Si(100)-(2×1)-H with singly H-terminated dimer atoms, reaction Si-H* + HfBr4 → Si-HfBr3* + HBr (ligand exchange on a hydrogen-ended surface), periodic surface cell, 1.18 nm² by transition-state theory on rev-vdW-DF2//r2SCAN+rVV10 (remark: not checked against measurements; the products lie above the transition state) -> lg(k/s⁻¹), adsorbed state → TS, at 300 °C -0.7, lg(k/s⁻¹), adsorbed state → TS, at 400 °C 1.5